With r2SCAN+rVV10, we obtain for AlSnO2 (P1) a ρ_calc of 5.40 g/cc, a ΔE vs. competing phases of 55 meV per atom, a cohesive energy of the solid of 5.64 eV atom⁻¹ and a D(EF) of 0.04 per eV per atom.
Calculations on rhombohedral Be4NiO5 (R3m) with DFT (r2SCAN) (remark: the magnetic order is undecided) yield a magnetization M of 0.20 Bohr magnetons per atom.